{"formula": "C10H12N2O8S2", "sg": "No. 2", "case": "(001) biaxial strain, ε = -1%", "xc": "PET-OMat-S+D3(BJ) (machine-learned potential)", "energy relative to the unstrained cell [meV/atom]": 0.127, "mean in-plane stress, positive in tension [GPa]": -0.160}
{"formula": "B2 IrAl", "case": "+1.5% axial strain along [001] at fixed cross-section", "xc": "OFR2", "energy relative to the unstrained cell [meV/atom]": 3.301, "uniaxial stress, positive in tension [GPa]": 4.733}
{"formula": "BaCo2Si", "sg": "No. 194", "case": "(0001) biaxial strain, ε = -2.4%", "xc": "LDA", "remark": "doubtful", "energy relative to the unstrained cell [meV/atom]": 16.87, "mean in-plane stress, positive in tension [GPa]": -6.164}
{"formula": "In3Ag2Co2Sb3", "sg": "P3m1", "case": "-3.6% uniaxial strain along [1-100]", "xc": "r²SCAN", "remark": "doubtful", "energy relative to the unstrained cell [meV/atom]": 5.090}
{"formula": "InGaPSb", "sg": "No. 160", "case": "-1.5% [11-20] uniaxial strain", "xc": "SevenNet-l3i5+D3(BJ) (machine-learned potential)", "energy relative to the unstrained cell [meV/atom]": 0.967, "uniaxial stress, positive in tension [GPa]": -0.763}
{"formula": "BaRu2SiP", "sg": "No. 107", "case": "-2% [001] uniaxial strain", "xc": "CHGNet 0.3.0 (machine-learned potential)", "energy relative to the unstrained cell [meV/atom]": 0.962, "uniaxial stress, positive in tension [GPa]": -0.678}
{"formula": "Al6N2P3As", "sg": "No. 156", "case": "(0001) biaxial strain, ε = +2%", "xc": "SCAN+rVV10", "energy relative to the unstrained cell [meV/atom]": 8.739, "mean in-plane stress, positive in tension [GPa]": 3.834}
{"formula": "AlGa", "sg": "No. 166", "case": "(0001) biaxial strain, ε = -1.5%", "xc": "MACE-MPA-0 (machine-learned potential)", "energy relative to the unstrained cell [meV/atom]": 2.306, "mean in-plane stress, positive in tension [GPa]": -1.519}
{"formula": "MgAl2GeO6", "sg": "No. 164", "case": "(0001) biaxial strain, ε = -0.8%", "xc": "LDA", "energy relative to the unstrained cell [meV/atom]": 1.734, "mean in-plane stress, positive in tension [GPa]": -3.402}
{"formula": "Ba2Ag4Sn3P", "sg": "No. 115", "case": "shear strain of +1.5% between the [110] and [001] directions", "xc": "SevenNet-0 (machine-learned potential)", "energy relative to the unstrained cell [meV/atom]": -0.604, "shear stress [GPa]": 0.100}
{"formula": "CsInI3", "sg": "No. 148", "case": "biaxially strained by +1.5% in the (0001) plane, cell otherwise fixed", "xc": "r²SCAN", "energy relative to the unstrained cell [meV/atom]": 2.065, "mean in-plane stress, positive in tension [GPa]": 0.491}
{"formula": "HfRe2S3Se2Te", "sg": "No. 8", "case": "biaxially strained by -2.4% in the (001) plane, cell otherwise fixed", "xc": "rev-vdW-DF2", "remark": "doubtful: two programs disagree under rev-vdW-DF2", "energy relative to the unstrained cell [meV/atom]": 15.96}
{"formula": "Eu2AuGe", "sg": "No. 225", "case": "shear strain of +2.25% between the [001] and [110] directions", "xc": "PET-OMat-S (machine-learned potential)", "energy relative to the unstrained cell [meV/atom]": 1.117, "shear stress [GPa]": 0.610}
{"formula": "PdPbI6", "sg": "No. 166", "case": "(0001) biaxial strain, ε = -0.75%", "xc": "PET-MAD-S 1.6 (machine-learned potential)", "energy relative to the unstrained cell [meV/atom]": 0.289, "mean in-plane stress, positive in tension [GPa]": -0.154}
{"formula": "Ag6GeSO8", "sg": "I41/amd", "case": "-1% biaxial strain in the (001) plane", "xc": "SevenNet-l3i5 (machine-learned potential)", "energy relative to the unstrained cell [meV/atom]": 0.550, "mean in-plane stress, positive in tension [GPa]": -0.609}
{"formula": "CsCl-type AgCd", "case": "(001) biaxial strain, ε = +1.5%", "xc": "GGA-PBEsol", "remark": "doubtful", "energy relative to the unstrained cell [meV/atom]": 1.435}
{"formula": "kyanite (Al2SiO5)", "case": "(100) biaxial strain, ε = -2.4%", "xc": "PET-OMat-S+D3(BJ) (machine-learned potential)", "energy relative to the unstrained cell [meV/atom]": 14.14, "mean in-plane stress, positive in tension [GPa]": -10.50}
{"formula": "Sn7Ge7Si2", "sg": "No. 156", "case": "(10-10) biaxial strain, ε = -1%", "xc": "SOGGA", "energy relative to the unstrained cell [meV/atom]": 2.263, "mean in-plane stress, positive in tension [GPa]": -1.261}
{"formula": "ScInTe3", "sg": "Cmc21", "case": "-4.5% uniaxial strain along [100], other dimensions held", "xc": "MACE-MPA-0+D3(BJ) (machine-learned potential)", "energy relative to the unstrained cell [meV/atom]": 11.59, "uniaxial stress, positive in tension [GPa]": -2.622}
{"formula": "chalcopyrite ZnGeAs2", "case": "+0.8% [100] uniaxial strain", "xc": "GGA-PBEsol", "energy relative to the unstrained cell [meV/atom]": 0.313, "uniaxial stress, positive in tension [GPa]": 0.585}
{"formula": "AgGaTe2", "sg": "I-42d", "case": "+0.5% biaxial strain in the (001) plane", "xc": "MACE-MPA-0 (machine-learned potential)", "energy relative to the unstrained cell [meV/atom]": 0.182, "mean in-plane stress, positive in tension [GPa]": 0.185}
{"formula": "TlInCl6", "sg": "No. 5", "case": "biaxially strained by -3.6% in the (001) plane, cell otherwise fixed", "xc": "rev-vdW-DF2", "energy relative to the unstrained cell [meV/atom]": 13.93, "mean in-plane stress, positive in tension [GPa]": -2.162}
{"formula": "ZrTiTa12W2", "sg": "Fm-3", "case": "+3% uniaxial strain along [110], other dimensions held", "xc": "EAM (force field)", "energy relative to the unstrained cell [meV/atom]": 11.98, "uniaxial stress, positive in tension [GPa]": 6.857}
{"formula": "Cs2LiRhF6", "sg": "P-3m1", "case": "-1% uniaxial strain along [11-20]", "xc": "GGA-PBEsol", "energy relative to the unstrained cell [meV/atom]": 0.201, "uniaxial stress, positive in tension [GPa]": -0.373}
{"formula": "2H-MoTe2", "sg": "No. 194", "case": "shear strain of +4.5% between the [11-20] and [0001] directions", "xc": "rVV10", "energy relative to the unstrained cell [meV/atom]": 2.597, "shear stress [GPa]": 0.657}
{"formula": "cooperite (PtS)", "case": "(001) biaxial strain, ε = +1.5%", "xc": "rSCAN", "energy relative to the unstrained cell [meV/atom]": 4.271, "mean in-plane stress, positive in tension [GPa]": 2.527}
{"formula": "Pd2Pb", "sg": "P63/mmc", "case": "+1% biaxial strain in the (0001) plane", "xc": "GGA-PBEsol", "energy relative to the unstrained cell [meV/atom]": 3.091, "mean in-plane stress, positive in tension [GPa]": 2.731}
{"formula": "Mg2SnSe4", "sg": "Fd-3m", "case": "+0.8% biaxial strain in the (001) plane", "xc": "GGA-PBEsol", "energy relative to the unstrained cell [meV/atom]": 0.491, "mean in-plane stress, positive in tension [GPa]": 0.445}
{"formula": "Ba2Ge2AsP3", "sg": "No. 5", "case": "-1.6% [001] uniaxial strain", "xc": "r²SCAN", "energy relative to the unstrained cell [meV/atom]": 1.681, "uniaxial stress, positive in tension [GPa]": -1.232}
{"formula": "Al2Se3S2", "sg": "Cm", "case": "+1% uniaxial strain along [010]", "xc": "PET-OMAD-S+D3(BJ) (machine-learned potential)", "energy relative to the unstrained cell [meV/atom]": 0.751, "uniaxial stress, positive in tension [GPa]": 1.147}
{"formula": "W4S4Te3Se", "sg": "No. 8", "case": "-0.8% [010] uniaxial strain", "xc": "rev-vdW-DF2", "energy relative to the unstrained cell [meV/atom]": 0.839, "uniaxial stress, positive in tension [GPa]": -1.545}
{"formula": "Ga4Al4TeSe7", "sg": "P3m1", "case": "+0.75% biaxial strain in the (0001) plane", "xc": "PET-MAD-S 1.6+D3(BJ) (machine-learned potential)", "energy relative to the unstrained cell [meV/atom]": 1.012, "mean in-plane stress, positive in tension [GPa]": 0.843}